According to HSE06 hybrid DFT, Ta at the Zr position (Ta<sub>Zr</sub>) in HZO (P2<sub>1</sub>, #4) (alloy with ordered site occupancies) has a d<sub>NN</sub>(Ta–O) at q = +1 of 1.92 angstrom, a Ta displacement from the ideal lattice site, charge state +1 of 0.02 angstrom, a d<sub>NN</sub>(Ta–O) at q = 0 of 2.04 angstrom, a Ta displacement from the ideal lattice site, charge state 0 of 0.04 angstrom, a d<sub>NN</sub>(Ta–O) at q = -1 of 2.12 angstrom and a Ta displacement from the ideal lattice site, charge state -1 of 0.06 angstrom.
According to r2SCAN meta-GGA, Ta at the Hf position (Ta<sub>Hf</sub>) in hafnium silicate (I4<sub>1</sub>/amd, #141) has a d<sub>NN</sub>(Ta–O) at q = 0 of 2.13 angstrom, a Ta displacement from the ideal lattice site, charge state 0 of 0.00 angstrom, a d<sub>NN</sub>(Ta–O) at q = -1 of 2.12 angstrom and a Ta displacement from the ideal lattice site, charge state -1 of 0.18 angstrom.
According to r2SCAN meta-GGA, Ta in an interstitial position (Ta<sub>i</sub>) in cubic strontium titanate (Pm-3m, #221) has a d<sub>NN</sub>(Ta–O) at q = +5 of 1.83 angstrom and a d<sub>NN</sub>(Ta–O) at q = +4 of 1.85 angstrom.
At the HSE06 hybrid DFT level, Ta in an interstitial position (Ta<sub>i</sub>) in tungsten trioxide (P2<sub>1</sub>/c, #14) (remark: this charge state isn't settled) shows a d<sub>NN</sub>(Ta–O) at q = +5 of 1.95 angstrom.
At the HSE06 hybrid DFT level, Ta at the Si position (Ta<sub>Si</sub>) in disilicon dinitride oxide (Cmc2<sub>1</sub>, #36) (remark: this charge state isn't settled) shows a d<sub>NN</sub>(Ta–O) at q = +1 of 1.84 angstrom, a Ta displacement from the ideal lattice site, charge state +1 of 0.12 angstrom, a d<sub>NN</sub>(Ta–O) at q = 0 of 1.87 angstrom, a Ta displacement from the ideal lattice site, charge state 0 of 0.23 angstrom, a d<sub>NN</sub>(Ta–O) at q = -2 of 1.79 angstrom and a Ta displacement from the ideal lattice site, charge state -2 of 0.69 angstrom.
At the HSE06 hybrid DFT level, Ta in an interstitial position (Ta<sub>i</sub>) in indium gallium zinc oxide (R3m, #160) (remark: this charge state isn't settled) shows a d<sub>NN</sub>(Ta–O) at q = +3 of 1.91 angstrom.
According to r2SCAN meta-GGA, interstitial Ta in tetragonal BaTiO3 (P4mm) (remark: the perfect host is probably unstable at 0 K; the guest may have taken a host atom's site; this charge state isn't settled) has a d<sub>NN</sub>(Ta–O) at q = +5 of 1.87 angstrom and a d<sub>NN</sub>(Ta–O) at q = +4 of 1.90 angstrom.
According to r2SCAN meta-GGA, Ta at the Be position (Ta<sub>Be</sub>) in wurtzite beryllium oxide (P6<sub>3</sub>mc, #186) (remark: this charge state isn't settled) has a d<sub>NN</sub>(Ta–O) at q = 0 of 1.94 angstrom and a Ta displacement from the ideal lattice site, charge state 0 of 0.33 angstrom.